The C–C complex (CSi–CSi) in alpha-quartz SiO₂ (P3₂21) (charge +1, spin 1/2, about C1 symmetry, nucleus: C with 3 O at 1.27 to 1.28 Å, part of the defect, 3.99 Å from the atom with the most spin) was studied in DD-PBE0 on HSE06 geometries, where its ¹³C isotropic hyperfine parameter a_iso equals 0.00 MHz, its dipolar ¹³C hyperfine coupling constant T (A∥ = a_iso + 2T) equals 0.30 MHz and its integrated spin magnetization in the atom's Voronoi volume equals 0.000 electrons.

Within LC-ωPBE-D3(BJ)/SMD//B3LYP-D4, the aqueous cleavage of the Si-N bond of SiF3-N(SiH3)2 (a cluster model of silicon nitride) by HO2⁻ (keeping its O-O bond) (3 further explicit waters, etchant at 1 mol/L, associative path) (remark: this method missed its lab check) is found to have a TS4 Gibbs energy ΔG referenced to the separate reactants at 25 °C (Si–N bond rupture) of -44.5 kJ/mol and a ΔG of the product complex vs. separated reactants (25 °C) of -79.0 kJ/mol.

A surface Al atom (bonded to 6 O; 2.0 Å below the adsorbate-free surface's top heavy atom) beside reacted HCl (split into Cl (on Al) and H (on O)) on a-Al₂O₃ (7.2 OH/nm²) (coverage 0.90 per nm²) was studied in HSE06 ΔSCF on r2SCAN+rVV10 geometries (remark: its lab check passed, but had no case like this; one small patch, and a learned potential made the glass; the surface is metastable, as it has a lower form; its calibration, in a metal, may not carry over; other products may be lower), where its Al 2p3/2 XPS binding energy referred to the vacuum level of the surface before adsorption and calibrated to a single measured peak equals 79.99 eV.

Within r2SCAN-D4//ωB97X-D3(BJ), the gas-phase dissociative ionization e⁻ + ZrCl3(OMe) → ZrCl3⁺ + OCH3 + 2 e⁻ (remark: not checked against measurements) is found to have a thermodynamic energy threshold E_thr at 0 K of 12.60 eV.

the gas-phase protolysis Sc(N(CH3)2)3 + HCl → Sc(N(CH3)2)2Cl + HN(CH3)2 was studied in ωB97M-V//ωB97X-D3(BJ) (remark: this method missed its lab check on transition metals' reaction enthalpies), where its enthalpy change of the reaction at 298 K equals -128.8 kJ/mol, its Δ_rG(100 °C, 1 bar) equals -140.1 kJ/mol, its Δ_rG(200 °C, 1 bar) equals -143.3 kJ/mol, its Δ_rG(300 °C, 1 bar) equals -146.4 kJ/mol and its Δ_rG(400 °C, 1 bar) equals -149.4 kJ/mol.

Si_Al at the 180° (213̄0) domain wall in wurtzite AlN (an IDB* with a kink every 2½ cells, whose step moves those kinks, charge +1, one defect per 123 Å² of wall) was studied in LDA on r2SCAN+rVV10 geometries (remark: not checked against measurements; uncorrected for its images' field, which can attract the wall), where its barrier to the wall stepping through the defect in the more favorable direction equals 1.604 eV, its ΔE‡ of the domain-wall step through the defect, harder direction equals 1.605 eV, its maximum cumulative energy rise as the domain wall passes the defect, easier direction equals 1.613 eV and its overall DW propagation barrier across the defect site (harder direction) equals 1.677 eV.

Within ωB97M-V//ωB97X-D3(BJ), gaseous PdF4 (name: palladium tetrafluoride) (remark: not checked against measurements; the double hybrid and the other functionals disagree) is found to have a vertical ionization energy of 13.50 eV.

Within transition-state theory on r2SCAN+rVV10, the reaction Si-Si + HF → Si-F + H-Si of one molecule with one Si-Si bond in a-SiC:H (42 at.% H, Si₄₀C₄₄H₆₀) (at one 2.48 Å bond picked as typical, with the attacked Si bonded to 3 C and 1 Si, and the leaving Si to 3 C and 1 Si at angles of 99°, 107° and 110° to the bond) (remark: not checked against measurements; the glass is a bond-switching model; other bonds change too; the highest of 2 saddles; no tunnelling or back reaction) is found to have a pre-exponential factor including the ZPE term at 900 °C (log10 of the value in s⁻¹) of 12.3.

Within r2SCAN+rVV10, an isolated Ru atom adsorbed on Rh(111) covered by two pseudomorphic Ir overlayers (remark: not checked against measurements; the program warned about an electronic state; functionals disagree on its spin; the slab's magnetism may be an artefact; the added element's arrangement is assumed) is found to have a ΔE_hop, easy direction of 0.226 eV.

The Zn–vacancy complex (ZnSn–VO) in rutile SnO₂ (P4₂/mnm) (charge 0, atom: O with 2 Sn at 2.00 to 2.02 Å and 1 Zn at 2.10 Å, 2.1 Å from the defect) was studied in r2SCAN ΔSCF (remark: such values missed their lab check), where its O 1s XPS chemical shift relative to the defect-free host equals -0.89 eV, its initial-state term of ΔE_B(O 1s) (defective minus perfect crystal) equals -0.85 eV and its final-state contribution to the O 1s core-level shift relative to the perfect crystal equals -0.04 eV.

Ta at the coincidence interface of Mo(110) with O-terminated α-quartz SiO2(0001) (one solute atom per 1.19 nm², matched at 17:6 surface cells, rotated by 4.7°, SiO2 strained by -0.9% and -4.3%) was studied in GGA-PBEsol (remark: not checked against measurements; an idealized interface, with no sites tried inside the SiO2; the partner has distorted), where its segregation energy at the preferred site with respect to the substitutional position in bulk Mo (negative = exothermic) equals -0.46 eV.

Within r2SCAN+rVV10, the reaction O-H* + Ru(EtCp)2 → O-Ru(EtCp)* + EtCpH (Ru(EtCp)2 = bis(ethylcyclopentadienyl)ruthenium) at a full inhibitor layer of aniline (bound by aniline + OH* → C6H6N* + H2O; 3.9 per nm²), less one molecule per cell, on a-Ta₂O₅ (4.7 OH/nm²) (1.27 nm² cell) (remark: not checked against measurements; from a constrained structure, not a true saddle; one patch of a glass that a learned potential made; the slab has a lower form) is found to have a TS energy relative to separated reactants of 0.35 eV and a ΔE‡ shift of the TS level by the inhibitor (inhibited − uninhibited, best site on each) of 0.22 eV.

Within transition-state theory on r2SCAN+rVV10, the reaction GeH4(g) + Cl* → H* + GeH3Cl(g) (exchange with a surface group; the two bonds swap partners) at a surface Si atom on Cl-covered Si(001)-2×1, with one P atom just under the site (2.36 nm² cell) (remark: not checked against measurements; a lower path may exist) is found to have a log10 of the rate in s⁻¹ per unoccupied site for gas-phase reactant at 1 Torr crossing the barrier at 400 °C of -7.4, a log10 of the rate in s⁻¹ per unoccupied site for gas-phase reactant at 1 Torr crossing the barrier at 600 °C of -4.8, a log10 of the rate in s⁻¹ per unoccupied site for gas-phase reactant at 1 Torr crossing the barrier at 800 °C of -3.1 and a log10 of the rate in s⁻¹ per unoccupied site for gas-phase reactant at 1 Torr crossing the barrier at 1000 °C of -1.9.

Within r²SCAN, an O atom (bonded to 2 In and 1 Zn; 3.39 Å from the defect) (the lower in coupling of 2 such) at an O vacancy (charge +2; the missing O was bonded to 4 In; nearest metals In at 2.1 Å, In at 2.2 Å, In at 2.6 Å, In at 2.9 Å and In at 3.5 Å) in amorphous In-Ga-Zn oxide (In:Ga:Zn = 2:1:1) (remark: such values missed their lab check; a learned potential made the glass) is found to have a nuclear quadrupole coupling constant C_Q of ¹⁷O of 3.24 MHz and an asymmetry parameter η of the electric field gradient tensor of 0.65.

*AlCl₃F → *AlCl₃ + *F on Al₃Ti(110) (Al-terminated) was studied in optB88-vdW//rev-vdW-DF2 (remark: the same calculation in rev-vdW-DF2 missed its lab check), where its energy barrier for the surface reaction from the adsorbed initial state equals 0.26 eV.

the aqueous oxidation of the Si-H bond of Si(GeH3)2(SiH3)-H (a cluster model of SiGe) by H2O2 (3 further explicit waters, etchant at 1 mol/L, multistep oxidation) was studied in ωB97M-V/C-PCM//B3LYP-D4 (remark: this method missed its lab check), where its effective activation Gibbs energy at 25 °C (maximum rise above the lowest preceding minimum, reactants included) equals 145.9 kJ/mol and its log10 of the per-bond transition state theory rate in s⁻¹ at 25 °C in 1 M etchant equals -12.8.